tetragonal TiAgAl₂(100) (space group I-4m2) (9.7-Å-thick slab) was studied in PBEsol+SOC, where its electronic density of states near the Fermi level (within about 0.2 eV) equals 0.969 states/eV per atom.
Within r2SCAN, orthorhombic CaMg₅Cu₂(010) (space group Immm) (12.3-Å-thick slab) is found to have a work function Φ of 3.39 eV.
trigonal Pt₂PdNi₃ (space group P3m1) was studied in WC, where its electronic density of states near the Fermi level (within about 0.2 eV) equals 1.561 states/eV per atom, its spin polarization ratio near the Fermi energy equals -67.40 % and its maximum site-projected spin moment equals 0.827 Bohr magnetons.
Antimony on the sulfur site (Sb_{S}) in triclinic InHS (space group P-1) (substitution level 1/8) was studied in r²SCAN+D3(BJ), where its substitution energy equals 2.64 eV.
Within r2SCAN, monoclinic Mg₂La₈In (space group C2/m) is found to have a cell parameter a of 17.31 Å, a unit cell dimension b of 5.616 Å, a c-axis length of 9.073 Å, a mass per unit volume of 5.602 g cm⁻³, an average nearest-neighbor distance of 3.376 Å and a conventional unit-cell parameter β of 121.0 deg.
Within PBEsol, Ir substituting for Ru (site 1 of 2) in RuCu3O6 (space group R-3) (1 in 4) is found to have an electronic density of states near the Fermi level (within about 0.4 eV) of 0.639 states/eV per atom, a spin polarization ratio near the Fermi energy of 6.10 %, a total spin moment per cell of 3.036 Bohr magnetons and a maximum site-projected spin moment of 0.683 Bohr magnetons.
Within PBEsol, hexagonal MoRu₄Co(11-20) (space group P-6m2) (6.7-Å-thick slab) is found to have a work function Φ of 4.44 eV.
Within PBEsol, monoclinic Sc₅MoN₆ (space group C2/m) is found to have an electronic density of states near the Fermi level (within about 0.4 eV) of 0.362 states/eV per atom, a Hill shear modulus of 172.3 GPa, an E_Hill of 416.4 GPa, an isotropic Poisson ratio (VRH) of 0.208, a longitudinal sound velocity vl (polycrystalline) of 9.458 km/s and a vt (polycrystal) of 5.742 km/s.
Ti substituting for In in AgCd2InS4 (space group I-42m) (1 in 5) was studied in PBEsol, where its substitution energy equals -1.08 eV.
hexagonal Zr₃PtPd₂Al₃ (space group P-62m) was studied in PBEsol, where its minimum optical phonon frequency ω_min at the Γ point (imaginary modes negative) equals 107.3 cm⁻¹.
Aluminum on the indium site (Al_{In}) (site 2 of 2) in tetragonal Mg₁₂RhIn₃ (space group P4/mmm) (16.7% Al substitution) was studied in r2SCAN, where its cell parameter a equals 4.403 Å, its c-axis length equals 17.12 Å, its avg. dopant–NN distance (12 neighbors) equals 3.105 Å and its relative change in volume per atom equals -0.974 %.
Within rev-vdW-DF2, tetragonal AuSn₅P₄(110) (space group I4/mmm) (11.1-Å-thick slab) is found to have a calculated bandgap energy of 0.00 eV.
Zinc on the gallium site (Zn_{Ga}) in monoclinic GaI₂ (space group C2/m) (substitution level 1/8) was studied in HSE06+D3(BJ), where its calculated maximum bandgap in the neighbourhood of the Fermi energy equals 1.679 eV and its calculated E_LUMO − E_HOMO equals 0.000 eV.
tetragonal Pd₆ZnSi(100) (space group I4/mmm) (4.0-Å-thick slab) was studied in r2SCAN, where its γ_surf equals 1.37 J/m2.
Within mBEEF, a neutral Nb-on-Cr antisite in a sheet of NbCr2Se6 (27-atom cell) is found to have a work function Φ of 5.56 eV.
Within LDA, a (100) thin film of Zr₂Sn (approximately 8 Å thick) is found to have a work function Φ of 3.98 eV.
tetragonal Ca₂Rh (space group I4/mcm) was studied in PET-OMat-S (machine-learned potential), where its Hill shear modulus equals 19.29 GPa, its E_Hill equals 50.35 GPa, its elastic stiffness constant C11 equals 73.34 GPa, its elastic stiffness constant C12 equals 35.96 GPa, its elastic stiffness constant C13 equals 21.68 GPa and its elastic stiffness constant C33 equals 82.07 GPa.
Within HSE06, tetragonal WSi₂C₃(100) (space group I-4m2) (4.7-Å-thick slab) is found to have an ionization potential (IP) of 5.36 eV.
Within LDA, orthorhombic ZrIr(001) (space group Cmcm) (8.6-Å-thick slab) (remark: doubtful: it includes the strain energy of another functional's geometry) is found to have a γ_surf of 2.34 J/m2.
monoclinic ordered WGe₀.₅Si₁.₅ (space group P2₁/m) was studied in r2SCAN, where its calculated bandgap energy equals 0.00 eV.
A neutral platinum vacancy (V_{Pt}) (next to 2 Pd, 8 Pt and 2 Ru) in tetragonal RuPt₆Pd (space group P4/mmm) (32-atom supercell, elemental reference states) was studied in HSE06 (remark: doubtful: it includes the strain energy of another functional's geometry), where its energy of formation equals 1.24 eV.
GdCu5 (space group F-43m) was studied in PBEsol+U+SOC, where its electronic density of states near the Fermi level (within about 0.4 eV) equals 0.447 states/eV per atom, its maximum site-projected spin moment equals 6.883 Bohr magnetons and its largest orbital moment magnitude on any atom equals 0.003 Bohr magnetons.
Within MACE-MPA-0 (machine-learned potential), a neutral gallium vacancy (V_{Ga}) (site 1 of 6) in triclinic InGa₆Sb₇ (space group P1) (28-atom supercell, elemental reference states) is found to have an energy of formation of 1.35 eV.
The (100) surface of RhCu (space group I41/amd) (11.1 Å film) was studied in HSE12, where its work function Φ equals 5.07 eV.
Within r2SCAN, Sr3Ca3Ga4P8 (space group C2) is found to have a volume of 23.7 Å^3/atom.
Within r²SCAN+D4, tetragonal RaSr₂F₆ (space group I4/mmm) is found to have a calculated maximum bandgap in the neighbourhood of the Fermi energy of 6.652 eV and a calculated E_LUMO − E_HOMO of 6.652 eV.
InPb2I5 (space group Fmmm) was studied in LAK, where its calculated maximum bandgap in the neighbourhood of the Fermi energy equals 2.223 eV and its calculated E_LUMO − E_HOMO equals 2.223 eV.
Within r²SCAN+D3(BJ), a 2D slab of triclinic CuAsO₂ (space group P-1) (1-layer) is found to have a ΔHf of -0.77 eV/atom.
Antimony on the arsenic site (Sb_{As}) (4-fold site) in rhombohedral AlB₄P₃As₂ (space group R3m) (substitution level 1/14) was studied in HSE06, where its calculated maximum bandgap in the neighbourhood of the Fermi energy equals 0.884 eV and its calculated E_LUMO − E_HOMO equals 0.884 eV.
Within PBEsol, cadmium on the indium site (Cd_{In}) (site 3 of 3) in rhombohedral In₃Ga₃AlP₇ (space group R3m) (substitution level 1/9) (remark: doubtful: it relaxed to a cell whose proportions differ from the given one's by over 8%) is found to have a calculated maximum bandgap in the neighbourhood of the Fermi energy of 0.661 eV and a calculated E_LUMO − E_HOMO of 0.000 eV.
Within r2SCAN, cubic Ca₃Ru₄Ga₄ (space group I-43m) is found to have a cell parameter a of 7.625 Å.
A neutral silicon vacancy (V_{Si}) in tetragonal BaAuIn₂Si (space group I4mm) (cell size N_atoms = 25) was studied in r2SCAN, where its electronic density of states near the Fermi level (within about 0.4 eV) equals 0.396 states/eV per atom.